{"compound": "Al3NPSb", "space_group": "Cm", "system": "(010) surface, 3.6 Å film", "method": "r²SCAN", "VBM depth below vacuum [eV]": 5.78}
{"compound": "Sn₂GeSi₃N₈", "space_group": "#6", "method": "GGA-PBE", "ΔHf [eV per atom]": -0.36}
{"compound": "ScGeSbTe4", "space_group": "R3m", "system": "Ga substituting for Ge, 1 in 4", "method": "rev-vdW-DF2", "a-axis length [Å]": 4.170, "unit-cell parameter c [Å]": 41.28, "average bond length at the dopant site (6 nearest neighbors) [Å]": 2.932, "change in average atomic volume [%]": -0.693}
{"compound": "MgZn₂O₃(0 1 0) slab", "space_group": "#44", "system": "4.8 Å film", "method": "HSE06@PBE", "VBM depth below vacuum [eV]": 7.36}